r²SCAN run on N4Sr2TiZr in P4mm finished: hole effective mass (harmonic mean over directions) = 0.574 m0
r²SCAN+D3(BJ) run on ITeY in Pmmn (remark: doubtful) finished: hole effective mass (harmonic mean over directions) = 0.464 m0
TASK run on MgSe3Te2Zn4 in R3m finished: hole effective mass (harmonic mean over directions) = 0.340 m0
SOGGA run on CaMg3H4N4 in P2 (remark: doubtful) finished: hole effective mass (harmonic mean over directions) = 1.657 m0
PBEsol run on Ga2O5SrZn in C2 (remark: doubtful) finished: hole effective mass (harmonic mean over directions) = 2.873 m0
PBEsol run on AlO3Sn in P-31m finished: hole effective mass (harmonic mean over directions) = 0.480 m0, modulus of rigidity (Hill average) = 46.19 GPa, Young's modulus (Voigt–Reuss–Hill average) = 121.4 GPa, elastic tensor component C11 = 235.6 GPa, elastic tensor component C12 = 78.13 GPa
r²SCAN run on BaSr4Te5 in C2/m finished: hole effective mass (harmonic mean over directions) = 0.394 m0, modulus of rigidity (Hill average) = 21.24 GPa, Young's modulus (Voigt–Reuss–Hill average) = 52.71 GPa, ω_max(Γ) of the simulation cell = 133.8 cm-1, ν (Hill average) = 0.241, polycrystalline longitudinal elastic wave velocity v_l = 3.600 km/s
r²SCAN+SOC run on CuAu-ordered CuInS2 in P-4m2 (remark: doubtful: the gap is so narrow that the bands may be inverted) finished: hole effective mass (harmonic mean over directions) = 0.260 m0; vs lab value: CuInS2 (roquesite, I-42d): hole mass 1.3 m_e (Hall effect)
r²SCAN run on Be3Mg3S5Te in P3m1 finished: hole effective mass (harmonic mean over directions) = 0.388 m0
rev-vdW-DF2 run on Al5AsInSb5 in P3m1 finished: hole effective mass (harmonic mean over directions) = 0.143 m0
BEEF-vdW run on Cd3Cl3P in Pm finished: hole effective mass (harmonic mean over directions) = 0.358 m0
r²SCAN run on Al8AsN7 in F-43m finished: hole effective mass (harmonic mean over directions) = 0.481 m0, ω_max(Γ) of the simulation cell = 680.3 cm-1, mixing energy relative to AlAs and AlN in the F-43m structure = 268.5 meV/atom
PBEsol run on GePt2SiTi2 in R3m finished: hole effective mass (harmonic mean over directions) = 0.699 m0, modulus of rigidity (Hill average) = 69.22 GPa, Young's modulus (Voigt–Reuss–Hill average) = 183.4 GPa, elastic tensor component C11 = 280.3 GPa, elastic tensor component C12 = 128.4 GPa
r²SCAN run on AsCaLi in P4/nmm (remark: doubtful) finished: hole effective mass (harmonic mean over directions) = 2.369 m0
r²SCAN+rVV10 run on RbPbIrH6 in F-43m (remark: doubtful) finished: hole effective mass (harmonic mean over directions) = 1.389 m0
PBEsol run on Au3KS2 in P-3m1 finished: hole effective mass (harmonic mean over directions) = 0.359 m0, modulus of rigidity (Hill average) = 6.04 GPa, Young's modulus (Voigt–Reuss–Hill average) = 16.12 GPa, elastic tensor component C11 = 29.25 GPa, elastic tensor component C12 = 18.98 GPa
r²SCAN run on Li4HgSb2 in R-3m finished: hole effective mass (harmonic mean over directions) = 0.457 m0
PBEsol run on CdHg2Te6Zn3 in Pmm2 finished: hole effective mass (harmonic mean over directions) = 0.073 m0, modulus of rigidity (Hill average) = 18.04 GPa, Young's modulus (Voigt–Reuss–Hill average) = 47.85 GPa, ν (Hill average) = 0.326, polycrystalline longitudinal elastic wave velocity v_l = 3.257 km/s
r²SCAN run on AtCa2O6Rb in R-3 (remark: doubtful) finished: hole effective mass (harmonic mean over directions) = 4.595 m0
PBEsol run on AuO2Y in R-3m finished: hole effective mass (harmonic mean over directions) = 0.524 m0, modulus of rigidity (Hill average) = 28.44 GPa, Young's modulus (Voigt–Reuss–Hill average) = 79.35 GPa, elastic tensor component C11 = 176.6 GPa, elastic tensor component C12 = 68.47 GPa
PBEsol run on CaHfO6PbZr in Cm finished: hole effective mass (harmonic mean over directions) = 1.750 m0, ω_max(Γ) of the simulation cell = 779.2 cm-1
SCAN run on GeLi2O4Rb2 in C2/m finished: hole effective mass (harmonic mean over directions) = 2.037 m0
PBEsol run on Ca4PBiBrCl in P2/m finished: hole effective mass (harmonic mean over directions) = 0.347 m0, modulus of rigidity (Hill average) = 16.00 GPa, Young's modulus (Voigt–Reuss–Hill average) = 40.99 GPa, ω_max(Γ) of the simulation cell = 254.8 cm-1, ν (Hill average) = 0.281, polycrystalline longitudinal elastic wave velocity v_l = 3.729 km/s
r²SCAN+D3(BJ) run on NiO4Pt in C2/m finished: hole effective mass (harmonic mean over directions) = 1.283 m0
PBEsol run on AgCl6Na in R-3 (remark: doubtful) finished: hole effective mass (harmonic mean over directions) = 1.494 m0
mTASK run on Na2S2Sr in P-3m1 (remark: doubtful) finished: hole effective mass (harmonic mean over directions) = 2.328 m0
r²SCAN run on Zn3SeTe2 in Pmm2 finished: hole effective mass (harmonic mean over directions) = 0.273 m0
TPSS run on Ca2Al4SeS7 in Pm finished: hole effective mass (harmonic mean over directions) = 0.759 m0
r²SCAN run on Bi2F8Mg in C2/m finished: hole effective mass (harmonic mean over directions) = 1.831 m0
r²SCAN+rVV10+SOC run on I6Li2Ti in R-3 finished: hole effective mass (harmonic mean over directions) = 0.504 m0
PBEsol run on KSbTe2 in R3m finished: hole effective mass (harmonic mean over directions) = 0.774 m0, modulus of rigidity (Hill average) = 15.37 GPa, Young's modulus (Voigt–Reuss–Hill average) = 39.18 GPa, elastic tensor component C11 = 49.56 GPa, elastic tensor component C12 = 19.23 GPa
r²SCAN+D4 run on BaBrCa2I5 in Cm (remark: doubtful) finished: hole effective mass (harmonic mean over directions) = 1.525 m0